First-principles data

- ScHf2Pt9 (P4/mmm), neutral oxygen in an interstitial position, 24-atom cell: DFT-HSE06 electronic density of states near the Fermi level (within about 0.4 eV) 0.329 states/eV per atom
- tungsten dioxide (110) (Fm-3m), 8.6 Å film: r2SCAN+rVV10 work function Φ 4.21 eV; vs experimental value: WO2 (P21/c): work function 4.95 eV
- c-boron phosphide, copper substitutional on boron, 6.25% Cu: DFT-r2SCAN unit cell dimension a 4.571 Å, mean distance between the dopant and its 4 nearest neighbours 2.150 Å, change in cell volume per atom 2.636 %
- InScO3 (R3m), (11-20) surface, 5.1 Å film: DFT-HSE06 calculated VBM–CBM gap 3.35 eV
- MgCd4Te5 (R3m), arsenic substitutional on tellurium (site 5 of 5), 1 in 20: r2SCAN+D3(BJ) calculated largest eigenvalue gap in the neighborhood of the Fermi level 1.300 eV, calculated highest occupied to lowest unoccupied eigenvalue gap 0.000 eV
- NbSn2TeS3Se2 (Cm): HSE06+D3(BJ) calculated VBM–CBM gap 0.00 eV
- NbV3Au2 (Amm2): DFT-PBEsol B0 199 GPa
- Ba5As2P (Ama2): DFT-r2SCAN electronic density of states near the Fermi level (within about 0.4 eV) 0.341 states/eV per atom
- Nb2Ir2In (P4/mbm): DFT-PBEsol B0 217 GPa
- Ta4CrFe3 (P4/mmm), neutral vacant tantalum site (next to 8 Fe), 32-atom cell, from the pure elements: SevenNet-0 (machine-learned potential) formation enthalpy 3.09 eV
- MnSnSb2O8 (Cmmm), neutral tin on the antimony site, 24-atom cell: DFT-r2SCAN (remark: not the ground state) mean outward NN displacement Δr around the defect 0.064 Å, largest atomic shift in the host crystal 0.111 Å
- NbNi5 (F-43m), neutral Ni-on-Nb antisite, 24-atom cell: DFT-HSE06 electronic density of states near the Fermi level (within about 0.4 eV) 0.416 states/eV per atom, spin polarisation in the vicinity of the Fermi level -11.23 %, net spin magnetization integrated over the cell 11.21 μ_B, largest atomic spin magnetic moment 1.311 μ_B
- Fr2TaCl6 (Fm-3m): PET-MAD-S 1.6 (machine-learned potential) (remark: without LO-TO splitting) highest-frequency Γ mode without LO–TO splitting 317 1/cm
- YSc4O (Cmcm), In substituting for Y, 1 in 4: BEEF-vdW substitution energy -0.90 eV
- ScAg3AsPO8 (Cm): DFT-r2SCAN (remark: doubtful: the cell and its end members may not have kept one structure) mixing enthalpy with respect to C2/m ScAg3As2O8 and C2/m ScAg3P2O8 4.231 meV/atom
- stibnite antimony(III) sulfide (Pnma), hafnium substitutional on antimony (3-fold site), 1 in 16: HSE06+D3(BJ) calculated largest eigenvalue gap in the neighborhood of the Fermi level 1.482 eV, calculated highest occupied to lowest unoccupied eigenvalue gap 0.000 eV; vs experimental value: undoped Sb2S3 (orthorhombic, Pnma): band gap 1.7 eV (300 K)
- LaAgSeTe (11-20) (R-3m), 11.8 Å film: r2SCAN+rVV10 ionization potential 4.73 eV
- Cu3Au-type PtCu3 (311), 5.5 Å film: MEAM (force field) surface energy σ 1.69 J/m^2
- Sc2HfGa (110) (P4/mmm), 4.5 Å film: WC (remark: doubtful: it includes the strain energy of another functional's geometry) surface energy σ 1.34 J/m^2
- H6AlO4Br (C2/c), sulfur substitutional on bromine, 1 in 4: DFT-r2SCAN substitution energy 2.88 eV
- Ge7S2SeTe4 (Cm), neutral tellurium interstitial, 42-atom cell, from the pure elements: DFT-PBEsol formation enthalpy 2.13 eV
- LuLF (I41/a): r2SCAN+SOC calculated Eg (direct) 7.450 eV; vs experimental value: band gap 11.0 eV (scheelite)
- CuGa2Te4, (101) thin film, about 10 Å thick (on the ordered crystal's own axes): DFT-PBEsol work function Φ 5.05 eV
- Cu2AlBSe4 (I-4): DFT-HSE06 cell volume per atom 19.4 A^3/atom
- SnSi5N8 (F-43m): DFT-PBEsol direction-averaged hole mass mh (harmonic mean) 0.868 mₑ, modulus of rigidity (Hill average) 184.1 GPa, modulus of elasticity (Hill average) 451.6 GPa, max. Γ phonon freq. (computed cell) 1025 1/cm, mixing enthalpy with respect to Fd-3m Si3N4 and Fd-3m Sn3N4 73.87 meV/atom, ν_VRH 0.227
- Al2B2N3As (010) (Cm), 6.6 Å film: DFT-r2SCAN surface energy σ 1.00 J/m^2
- aluminum arsenide: PET-OMAD-S (machine-learned potential) ΔEf -0.43 eV atom⁻¹; vs experimental value: formation enthalpy -27.8 kcal/mol (298 K)
- Ni2In2Bi (P3m1), neutral Ni interstitial, 30-atom cell, from the pure elements: DFT-HSE06 (remark: doubtful: it includes the strain energy of another functional's geometry) formation enthalpy 0.51 eV
- silver ferrite, (001) thin film, about 10 Å thick (on the ordered crystal's own axes), with Na for the outermost Ag: optPBE-vdW electronic density of states near the Fermi level (within about 0.2 eV) 0.372 states/eV per atom, spin polarisation in the vicinity of the Fermi level -98.91 %, largest atomic spin magnetic moment 2.549 μ_B
- CaCoNiGe2 (I-4m2): PET-OMat-S (machine-learned potential) min. optical phonon freq. at Γ (imag. as negative) 115.1 1/cm
- BaSrPdAl (R3m), Zn substituting for Al, 1 in 7: DFT-r2SCAN unit cell dimension a 4.450 Å, cell parameter along the c axis 25.75 Å, mean distance between the dopant and its 3 nearest neighbours 2.638 Å, change in cell volume per atom -0.433 %
- V4ZnAlC2 (11-20) (P-6m2), 4.3 Å film: DFT (LDA) electronic density of states near the Fermi level (within about 0.2 eV) 0.627 states/eV per atom